Computed values

Mg3La4 in Cmmm, orthorhombic | r²SCAN+SOC | electronic DOS in a window of about ±0.4 eV centered on the Fermi energy: 1.332 states/eV per atom
Ta3Ti2V2C7 in R-3m, rhombohedral, Ge atom occupying a C lattice site (next to 3 Ta and 3 Ti), 4.76% Ge-doped | DFT-r2SCAN | electronic DOS in a window of about ±0.4 eV centered on the Fermi energy: 0.349 states/eV per atom
Sr2CaPd3Sb4 in P-4m2, tetragonal, neutral vacant Sb site (site 3 of 3), 30 atoms/cell | AM05 | electronic DOS in a window of about ±0.4 eV centered on the Fermi energy: 0.442 states/eV per atom
SrMg5Sn2O in Cm, monoclinic | MS-PBEl | electronic DOS in a window of about ±0.4 eV centered on the Fermi energy: 0.283 states/eV per atom
Y8As3PS4 in R-3m, neutral As-on-S antisite (site 1 of 2), 32-atom cell | optPBE-vdW | electronic DOS in a window of about ±0.4 eV centered on the Fermi energy: 0.311 states/eV per atom
Mo3Re2S10 in Cm, monoclinic, neutral vacant Mo site (site 1 of 3), 30 atoms/cell | optB86b-vdW (remark: doubtful: the average over energy may be far from the value at the Fermi level itself, and can even change the other way) | electronic DOS in a window of about ±0.4 eV centered on the Fermi energy: 0.287 states/eV per atom
NiPt3TiSi3 in Cmm2, orthorhombic | HSE03 | electronic DOS in a window of about ±0.4 eV centered on the Fermi energy: 0.394 states/eV per atom
SrMgIn3 in I-4m2, tetragonal, Ag atom occupying an In lattice site (5-fold site), substituted fraction x = 1/15 | vdW-DF-C09 | electronic DOS in a window of about ±0.4 eV centered on the Fermi energy: 0.329 states/eV per atom
L21 HfCo2Al, Zr atom occupying a Hf lattice site, substituted fraction x = 1/8 | DFT-r2SCAN | electronic DOS in a window of about ±0.4 eV centered on the Fermi energy: 0.367 states/eV per atom | spin polarization around the Fermi energy: 70.62 % | total spin magnetic moment of the cell: 8 Bohr magnetons | largest on-site spin moment: 0.777 Bohr magnetons
6R-TaSe2, Pb atom occupying a Ta lattice site (site 2 of 2), substituted fraction x = 1/8 | rMS-RPBEl | electronic DOS in a window of about ±0.4 eV centered on the Fermi energy: 0.508 states/eV per atom
ZrRuSb in F-43m, Si substituting for Sb, 1 in 8 | DFT-PBEsol | electronic DOS in a window of about ±0.4 eV centered on the Fermi energy: 1.121 states/eV per atom
Ru2B3 in P63/mmc, Ge substituting for Ru, 1 in 16 | r²SCAN+D3(BJ) | electronic DOS in a window of about ±0.4 eV centered on the Fermi energy: 0.238 states/eV per atom
Pd6CuZn2 in Fmmm, orthorhombic | GAM | electronic DOS in a window of about ±0.4 eV centered on the Fermi energy: 0.556 states/eV per atom
B2 VRu in Pm-3m, Nb substituting for V, 1 in 16 | HSE12s | electronic DOS in a window of about ±0.4 eV centered on the Fermi energy: 0.680 states/eV per atom
alpha-Ti3C2Si, Sb atom occupying a Si lattice site, substituted fraction x = 1/8 | DFT-HSE06 | electronic DOS in a window of about ±0.4 eV centered on the Fermi energy: 0.255 states/eV per atom
Hf6NbC4N3 in Cm, monoclinic | DFT-r2SCAN | electronic DOS in a window of about ±0.4 eV centered on the Fermi energy: 0.200 states/eV per atom
Sr2Ir2InSi in P4mm, Hf substituting for Sr (9-fold site), 1 in 8 | r²SCAN+SOC | electronic DOS in a window of about ±0.4 eV centered on the Fermi energy: 0.493 states/eV per atom
Lu3Pd4 in R-3, rhombohedral, Au atom occupying a Pd lattice site (site 2 of 3), substituted fraction x = 1/16 | BEEF-vdW | electronic DOS in a window of about ±0.4 eV centered on the Fermi energy: 0.512 states/eV per atom
MnIr2Al3 in P4/mmm, tetragonal, Hg atom occupying an Al lattice site (8-fold site), substituted fraction x = 1/12 | DFT-PBEsol | electronic DOS in a window of about ±0.4 eV centered on the Fermi energy: 0.464 states/eV per atom | spin polarization around the Fermi energy: -52.26 % | total spin magnetic moment of the cell: 6.824 Bohr magnetons | largest on-site spin moment: 1.775 Bohr magnetons
La2Ag4ZnAl3 in C222, orthorhombic, Ge atom occupying an Al lattice site (4-fold site), substituted fraction x = 1/9 | r²SCAN+D3(BJ)-ATM+SOC | electronic DOS in a window of about ±0.4 eV centered on the Fermi energy: 0.581 states/eV per atom
Ta2NbCN2 in P3m1, trigonal, Zr atom occupying a Nb lattice site, substituted fraction x = 1/4 | HISS | electronic DOS in a window of about ±0.4 eV centered on the Fermi energy: 0.332 states/eV per atom
TaW4MoN6 in P-6m2, hexagonal | DFT-HSE06 | electronic DOS in a window of about ±0.4 eV centered on the Fermi energy: 0.398 states/eV per atom
YPt2Si in Pnma, orthorhombic | DFT (LDA) | electronic DOS in a window of about ±0.4 eV centered on the Fermi energy: 0.378 states/eV per atom
Pt2Se3Te in P2/m, monoclinic, neutral vacant Te site, 24 atoms/cell | DFT-HSE06 | electronic DOS in a window of about ±0.4 eV centered on the Fermi energy: 0.239 states/eV per atom
CdI2-type PdTe2, Re atom occupying a Pd lattice site, substituted fraction x = 1/9 | TM | electronic DOS in a window of about ±0.4 eV centered on the Fermi energy: 0.473 states/eV per atom
InBi4Te7 in P-3m1, W substituting for Bi (site 1 of 2), 8.33% W | rVV10 | electronic DOS in a window of about ±0.4 eV centered on the Fermi energy: 0.214 states/eV per atom
SnZrNb2S8 in P2/m, monoclinic, neutral antisite Sn on the Nb sublattice (site 2 of 2), 24 atoms/cell | DFT-r2SCAN | electronic DOS in a window of about ±0.4 eV centered on the Fermi energy: 0.370 states/eV per atom
CoSi4 in P3_121, trigonal, As atom occupying a Si lattice site (site 2 of 3), substituted fraction x = 1/24 | DFT-HSE06 | electronic DOS in a window of about ±0.4 eV centered on the Fermi energy: 0.161 states/eV per atom
LaGeI in P-3m1, trigonal, neutral vacant Ge site, 24 atoms/cell | DFT (LDA) (remark: doubtful) | electronic DOS in a window of about ±0.4 eV centered on the Fermi energy: 0.322 states/eV per atom
TaNb3AsP3 in Cm, monoclinic, neutral antisite As on the P sublattice (site 6 of 6), 32 atoms/cell | DFT (LDA) | electronic DOS in a window of about ±0.4 eV centered on the Fermi energy: 0.252 states/eV per atom
Mg2Pd4AuBi in R-3m, rhombohedral, neutral vacant Au site, 32 atoms/cell | DFT-PBEsol | electronic DOS in a window of about ±0.4 eV centered on the Fermi energy: 0.415 states/eV per atom
La2Pd4Ga3Si in C222, orthorhombic, neutral antisite Si on the Ga sublattice (4-fold site), 30 atoms/cell | rev-vdW-DF2 | electronic DOS in a window of about ±0.4 eV centered on the Fermi energy: 0.574 states/eV per atom